DFT results

Ge2SbGaTe5 in P3m1 / rev-vdW-DF2 / cell parameter a: 4.195 Å / c lattice constant: 16.77 Å / crystal density: 6.334 g/cm3 / mean nearest-neighbour (NN) spacing: 2.928 Å / shortest bond length from Te to its first coordination sphere: 2.783 Å / longest Te–neighbour distance in the first coordination sphere: 3.186 Å
HfWS5 in I4mm / DFT (PBE) / cell parameter a: 6.513 Å / c lattice constant: 11.56 Å / crystal density: 3.538 g/cm3 / mean nearest-neighbour (NN) spacing: 2.295 Å / shortest bond length from S to its first coordination sphere: 2.220 Å / longest S–neighbour distance in the first coordination sphere: 2.444 Å
GeSiO4 in P321 / DFT (PBEsol) / cell parameter a: 5.104 Å / crystal density: 2.701 g/cm3
InB3N4 in Imm2, at 3 GPa / rev-vdW-DF2 / cell parameter a: 2.689 Å / c lattice constant: 5.131 Å / crystal density: 4.182 g/cm3 / mean nearest-neighbour (NN) spacing: 1.529 Å / average of the 3 shortest interatomic distances from the In site: 1.889 Å
WMo3N4 in P-3m1, +1% (0001) biaxial strain / DFT (PBE) / cell parameter a: 2.886 Å / c lattice constant: 11.40 Å / crystal density: 10.66 g/cm3 / mean nearest-neighbour (NN) spacing: 2.177 Å / shortest bond length from N to its first coordination sphere: 2.156 Å / longest N–neighbour distance in the first coordination sphere: 2.218 Å
Nb3CN2 in P-3m1, +1.2% (0001) biaxial strain / DFT (PBEsol) / cell parameter a: 3.145 Å / c lattice constant: 7.560 Å / crystal density: 8.174 g/cm3 / mean nearest-neighbour (NN) spacing: 2.199 Å / shortest bond length from C to its first coordination sphere: 2.198 Å / longest C–neighbour distance in the first coordination sphere: 2.198 Å
Sn3N4 (tin nitride) in P31c, uniaxially strained by +1.2% along [1-100] / DFT (PBEsol) / cell parameter a: 9.177 Å / c lattice constant: 6.568 Å / crystal density: 5.762 g/cm3 / mean nearest-neighbour (NN) spacing: 2.032 Å / shortest bond length from Sn to its first coordination sphere: 2.026 Å / longest Sn–neighbour distance in the first coordination sphere: 2.065 Å [expt.: unstrained Sn3N4 (γ, spinel, Fd-3m): density 7.42 g/cm³]
Bi2P2Se3 in R-3m / DFT (PBEsol) / cell parameter a: 3.537 Å / c lattice constant: 44.42 Å / crystal density: 7.421 g/cm3 / mean nearest-neighbour (NN) spacing: 2.776 Å